DFT results

We ran CHGNet 0.3.0 (machine-learned potential) on Ru4CoIr7 [C2] (-2.4% uniaxial strain along [010]) and found that its strain energy per atom is 6.565 meV per atom and its longitudinal stress in uniaxial tension (+) or compression (−) is -6.400 GPa.
We ran PBEsol on trirutile Bi2MgO6 (+1% biaxial strain parallel to (001)) and found that its strain energy per atom is 1.323 meV per atom and its mean in-plane normal stress in the tension-positive convention is 1.995 GPa.